r2SCAN+rVV10 run on monoclinic Cd3Te2Se (space group Cc, monoclinic) finished: distance to the convex hull = 7 meV atom⁻¹, crystal binding energy relative to isolated atoms = 2.53 eV/atom, ρ_calc = 5.74 g cm⁻³, DFT+SOC formation energy = -0.574 eV/atom
HSE06 + SOC run on trigonal Bi4In2S9 (space group P-3c1, trigonal) finished: intrinsic σ/τ along the a axis at 600 K = 0.00082 ×10¹⁸ per Ω m s, intrinsic σ/τ along the a axis at 900 K = 0.024 ×10¹⁸ per Ω m s
r2SCAN meta-GGA run on orthorhombic SrScO(BO3) (space group Pnma, orthorhombic) finished: rms atomic displacement of strontium per Cartesian direction at 0 K = 0.039 Å, rms atomic displacement of scandium per Cartesian direction at 0 K = 0.042 Å, rms atomic displacement of boron per Cartesian direction at 0 K = 0.052 Å, rms atomic displacement of oxygen per Cartesian direction at 0 K = 0.057 Å
r2SCAN meta-GGA run on tetragonal ordered Ba0.5Sr0.5TiO3 (space group P4/mmm, tetragonal) finished: percentage change in lattice constant a for a volume change of 1% = 0.33, percent change in lattice parameter c per 1% change in volume = 0.34
r2SCAN meta-GGA run on orthorhombic HoPtSi (space group Pnma, orthorhombic) finished: λe-ph = 0.50, percentage of the electron-phonon coupling constant λ from the three lowest branches = 18 %, superconducting Tc without 4f moments = 0.96 K, superconducting critical temperature Tc in anisotropic theory with 4f magnetism ignored = 1.1 K, Tc (McMillan, no 4f moments) = 1.1 K, superconducting transition temperature from the Allen–Dynes equation without 4f moments = 1.1 K
HSE06 + SOC run on trigonal Rb2PtF6 (space group P-3m1, trigonal), negative charge carriers (e⁻) (remark: The electrons are so heavy that they may hop rather than move in bands, which the calculation assumes) finished: S at carrier concentration 1e+18 cm⁻³ and T = 600 K = -824 μV K⁻¹, S at carrier concentration 1e+19 cm⁻³ and T = 600 K = -626 μV K⁻¹, S at carrier concentration 1e+20 cm⁻³ and T = 600 K = -427 μV K⁻¹, S at carrier concentration 1e+21 cm⁻³ and T = 600 K = -226 μV K⁻¹
HSE06 + SOC run on rhombohedral Sr6ScGa(BO3)6 (space group R-3, rhombohedral), holes (remark: The holes are so heavy that they may hop rather than move in bands, which the calculation assumes) finished: S at carrier concentration 1e+18 cm⁻³ and T = 900 K = 876 μV K⁻¹, S at carrier concentration 1e+19 cm⁻³ and T = 900 K = 677 μV K⁻¹, S at carrier concentration 1e+20 cm⁻³ and T = 900 K = 479 μV K⁻¹, S at carrier concentration 1e+21 cm⁻³ and T = 900 K = 279 μV K⁻¹
r2SCAN+rVV10 and r2SCAN run on trigonal CaBr2·6H2O (space group P321, trigonal) finished: maximum squared thickness-shear coupling factor = 0.1 %, highest e31,f under substrate clamping = 0.04 C/m2, maximum thin-film energy harvesting figure of merit = 0.04 GPa
r2SCAN meta-GGA run on monoclinic Li4(OH)3Cl (space group P21/m, monoclinic) finished: percentage change in lattice constant a for a volume change of 1% = 0.23, relative change in lattice constant b (%) for a volume expansion of 1% = 0.35, percent change in lattice parameter c per 1% change in volume = 0.45
r2SCAN meta-GGA run on orthorhombic CaAl2SiN4 (space group Pmn21, orthorhombic) finished: Si a-axis RMS displacement at 298 K = 0.053 Å, rms vibrational amplitude of Si in the b direction at 298 K = 0.056 Å, r.m.s. amplitude of thermal vibration of Si along the c-axis at T = 298 K = 0.053 Å, N a-axis RMS displacement at 298 K = 0.063 Å, rms vibrational amplitude of N in the b direction at 298 K = 0.067 Å, r.m.s. amplitude of thermal vibration of N along the c-axis at T = 298 K = 0.064 Å
r2SCAN meta-GGA run on B2 SrS (remark: without LO-TO splitting) finished: highest Γ-point phonon frequency = 125 cm^-1; vs experiment: SrS (NaCl type, Fm-3m): zone-centre TO phonon = 194 cm⁻¹
r2SCAN meta-GGA run on BiInO3 (space group C2/c) finished: powder d_eff = 0.00 pm/V, max. d_SHG (all polarizations parallel) = 0.00 pm/V
HSE06 + SOC run on monoclinic Li4Sr3Ge2N6 (space group C2/m, monoclinic), negative charge carriers (e⁻) finished: maximum S²σ/τ at 300 K for abs(S) ≥ 100 μV/K = 7.9 ×10¹⁰ W/(m K² s)
HSE06 + SOC run on monoclinic SrCuInS3 (space group P21/m, monoclinic), holes finished: S at carrier concentration 1e+18 cm⁻³ and T = 300 K = 640 μV K⁻¹, S at carrier concentration 1e+19 cm⁻³ and T = 300 K = 442 μV K⁻¹, S at carrier concentration 1e+20 cm⁻³ and T = 300 K = 242 μV K⁻¹, S at carrier concentration 1e+21 cm⁻³ and T = 300 K = 33 μV K⁻¹
r2SCAN meta-GGA run on orthorhombic Sr2YGaS5 (space group Cmc21, orthorhombic), at 600 K finished: κ_lat (a axis) = 2.1 W m-1 K-1, lattice contribution to the b-axis thermal conductivity = 0.72 W m-1 K-1, c-axis lattice thermal conductivity = 0.90 W m-1 K-1
r2SCAN meta-GGA run on cubic Ba2GaTaO6 (space group Fm-3m, cubic) finished: formation energy = -3.01 eV/atom
r2SCAN meta-GGA run on Sr3BiAlO6 (space group P21/c) finished: average frequency weighted by the Sr partial VDOS = 149 cm^-1, average frequency weighted by the Bi partial VDOS = 112 cm^-1, average frequency weighted by the Al partial VDOS = 430 cm^-1, average frequency weighted by the O partial VDOS = 380 cm^-1
r2SCAN meta-GGA run on NaSi2O4(OH)·H2O (space group Fdd2) finished: αe = 2.35, stabilisation energy of the electron polaron = 201 meV, m*_pol (electron) = 0.80 m₀, effective longitudinal optical phonon frequency = 83 meV
r2SCAN meta-GGA run on Na4GeO4 (space group P-1), at 600 K finished: Λ_median of heat-carrying phonons = 8.2 nm, median velocity of the phonons responsible for heat conduction = 3.0 km s⁻¹, median lifetime of heat-carrying phonons = 2.4 ps
r2SCAN meta-GGA run on tetragonal Sr2SiO3Cl2 (space group I4/m, tetragonal), at 300 K finished: Λ_median of heat-carrying phonons = 12 nm, median velocity of the phonons responsible for heat conduction = 2.2 km s⁻¹, median lifetime of heat-carrying phonons = 3.8 ps
r2SCAN+U run on monoclinic Fe4O(PO4)2 (space group P21/c, monoclinic) (remark: without LO-TO splitting) finished: highest Γ-point phonon frequency = 1131 cm^-1
r2SCAN + SOC run on BiTeSe (space group C2/m), electrons (remark: The undoped crystal's own electrons and holes change the coefficient by 10 μV/K or more up to 10¹⁹ per cm³ at 300 K, up to 10²⁰ at 600 K and up to 10²⁰ at 900 K, and the second set's often at heavier doping and lower temperature too. Those values, of which some even have their sign reversed, hang on the gap, and on giving electrons and holes the same relaxation time. r2SCAN usually makes a gap too narrow. HSE06 gives these bands a gap of 0.04 eV) finished: maximum power factor per unit relaxation time (PF/τ) at 300 K = 16 ×10¹⁰ W/(m K² s), maximum power factor per unit relaxation time (PF/τ) at 600 K = 34 ×10¹⁰ W/(m K² s), maximum power factor per unit relaxation time (PF/τ) at 900 K = 42 ×10¹⁰ W/(m K² s)
r2SCAN+rVV10 and r2SCAN run on orthorhombic Sr2ZnP2 (space group Cmc21, orthorhombic) finished: Fröhlich coupling constant α for holes = 0.953, E_bind of the hole polaron = 29 meV, polaronic hole mass = 0.50 m₀, effective longitudinal optical phonon frequency = 31 meV
r2SCAN+rVV10 run on sanguite (KCuCl3) (space group P21/c, monoclinic) finished: averaged K self-IFC = 29 N/m, averaged Cu self-IFC = 131 N/m, averaged Cl self-IFC = 72 N/m
r2SCAN+rVV10 and r2SCAN run on CdSiSb2 (space group I-42d) (remark: signs depend on the cell's orientation) finished: piezo constant e14 = 0.10 C/m2, piezo constant e36 = -0.13 C/m2
r2SCAN + SOC run on tetragonal Ag2GeP2 (space group I-42d, tetragonal), holes (remark: The undoped crystal's own electrons and holes change the coefficient by 10 μV/K or more up to 10¹⁹ per cm³ at 300 K, up to 10¹⁹ at 600 K and up to 10²⁰ at 900 K, and the second set's often at heavier doping and lower temperature too. Those values, of which some even have their sign reversed, hang on the overlap, and on giving electrons and holes the same relaxation time. r2SCAN can close a real gap. HSE06 gives these bands a gap of 0.19 eV) finished: S at carrier concentration 1e+18 cm⁻³ and T = 600 K = -3 μV K⁻¹, S at carrier concentration 1e+19 cm⁻³ and T = 600 K = 37 μV K⁻¹, S at carrier concentration 1e+20 cm⁻³ and T = 600 K = 69 μV K⁻¹
r2SCAN meta-GGA run on cubic PbZrO3 (space group Pm-3m) (remark: has imaginary modes; without LO-TO splitting) finished: highest Γ-point phonon frequency = 546 cm^-1
r2SCAN meta-GGA run on BaSr2RhO5 (space group Immm) finished: frequency-pressure slope of the highest phonon mode = 13.7 cm-1/GPa, −d ln ω_max/d ln V = 2.41, minimum mode Grüneisen parameter for frequencies at or above 50 cm-1 = 0.7, incompressibility = 117 GPa
r2SCAN meta-GGA run on rhombohedral RbCd(NO2)3 (space group R3, rhombohedral) (remark: signs depend on the cell's orientation) finished: d33 coefficient for second-harmonic generation = -7.29 pm/V, d31 coefficient for second-harmonic generation = -2.60 pm/V, d22 coefficient for second-harmonic generation = -0.31 pm/V, d11 coefficient for second-harmonic generation = 0.28 pm/V
HSE06 + SOC run on rhombohedral ordered Mg0.5Cd0.5Te0.5Se0.5 (space group R3m, rhombohedral) finished: Seebeck coefficient at zero doping and T = 900 K = -398 μV K⁻¹
r2SCAN+rVV10 run on trigonal ordered Cs1.5Rb0.5KBi (space group P3m1, trigonal), at 300 K finished: Λ_median of heat-carrying phonons = 10 nm, median velocity of the phonons responsible for heat conduction = 1.1 km s⁻¹, median lifetime of heat-carrying phonons = 8.4 ps
r2SCAN meta-GGA run on α-Si3N4 finished: second-order elastic constant C11 = 436 GPa, second-order elastic constant C12 = 148 GPa, second-order elastic constant C13 = 130 GPa, second-order elastic constant C33 = 476 GPa, second-order elastic constant C44 = 136 GPa, second-order elastic constant C15 = -14.6 GPa